{"compound": "tetragonal (P42/nmc) phase of ZrO₂ with cation-site Al on 6.25% of cation sites and anion-site Cl on 3.12% of anion sites", "system": "fully relaxed, single Zr₃₀Al₂O₆₂Cl₂ SQS", "method": "DFT (LDA)", "remark": "not checked against measurements", "smallest pseudocubic lattice constant [Å]": 5.048, "intermediate edge length of the pseudocubic cell [Å]": 5.056, "longest edge of the pseudocubic cell [Å]": 5.151}
{"compound": "polar orthorhombic Hf₀.₅Zr₀.₅O₂ (space group 29) with cation-site Sr at 6.25% and compensating O vacancies on 3.12% of the O sublattice", "system": "in-plane lattice fixed to the polar phase's (001) plane at +2% biaxial strain, most stable orientation of this phase, one Hf₁₅Zr₁₅Sr₂O₆₂ special quasirandom structure", "method": "DFT (r2SCAN)", "remark": "not checked against measurements", "smallest pseudocubic lattice constant [Å]": 5.013, "intermediate edge length of the pseudocubic cell [Å]": 5.159, "longest edge of the pseudocubic cell [Å]": 5.396}
{"compound": "antipolar orthorhombic (Pbca) Hf0.5Zr0.5O2 with Y on 12.5% of the cation sites and W on 6.25% of the cation sites", "system": "stress-free, one quasi-random Hf13Zr13Y4W2O64 cell", "method": "DFT (LDA)", "remark": "not checked against measurements", "smallest pseudocubic lattice constant [Å]": 4.996, "intermediate edge length of the pseudocubic cell [Å]": 5.043, "longest edge of the pseudocubic cell [Å]": 5.209}
{"compound": "polar Pca2₁ orthorhombic Hf₀.₅Zr₀.₅O₂", "system": "in-plane lattice fixed to the polar phase's (101) plane at -3% biaxial strain, most stable orientation of this phase, one Hf₁₆Zr₁₆O₆₄ special quasirandom structure", "method": "DFT-PBEsol", "remark": "not checked against measurements", "smallest pseudocubic lattice constant [Å]": 4.883, "intermediate edge length of the pseudocubic cell [Å]": 5.048, "longest edge of the pseudocubic cell [Å]": 5.244}
{"compound": "antipolar o-ZrO₂ (Pbca) with 6.25% of cation sites occupied by Al and 6.25% by Ta", "system": "in-plane lattice fixed to the polar phase's (001) plane at +2% biaxial strain, most stable orientation of this phase, one Zr₂₈Al₂Ta₂O₆₄ special quasirandom structure", "method": "DFT (LDA)", "remark": "not checked against measurements", "smallest pseudocubic lattice constant [Å]": 4.864, "intermediate edge length of the pseudocubic cell [Å]": 5.076, "longest edge of the pseudocubic cell [Å]": 5.312}
{"compound": "tetragonal (P42/nmc) HfO2 with Ba on 3.12% of the cation sites and W on 3.12% of the cation sites", "system": "stress-free, one quasi-random Hf30BaWO64 cell", "method": "DFT (LDA)", "remark": "not checked against measurements; the tetragonal cell is distorted, and is tetragonal only on average", "smallest pseudocubic lattice constant [Å]": 5.050, "intermediate edge length of the pseudocubic cell [Å]": 5.058, "longest edge of the pseudocubic cell [Å]": 5.107}
{"compound": "tetragonal (P42/nmc) phase of Hf₀.₅Zr₀.₅O₂ with cation-site La on 3.12% of cation sites and anion-site H on 1.56% of anion sites", "system": "fully relaxed, single Zr₁₆Hf₁₅LaO₆₃H SQS", "method": "DFT (LDA)", "remark": "not checked against measurements", "smallest pseudocubic lattice constant [Å]": 5.035, "intermediate edge length of the pseudocubic cell [Å]": 5.043, "longest edge of the pseudocubic cell [Å]": 5.120}
{"compound": "antipolar orthorhombic (Pbca) HfO2 with Lu on 6.25% of the cation sites and compensating vacancies on 1.56% of the O sites", "system": "clamped to the polar phase's (001) plane at -2% biaxial strain, in its own lowest orientation, one quasi-random Hf30Lu2O63 cell", "method": "DFT-PBEsol", "remark": "not checked against measurements", "smallest pseudocubic lattice constant [Å]": 4.928, "intermediate edge length of the pseudocubic cell [Å]": 5.131, "longest edge of the pseudocubic cell [Å]": 5.237}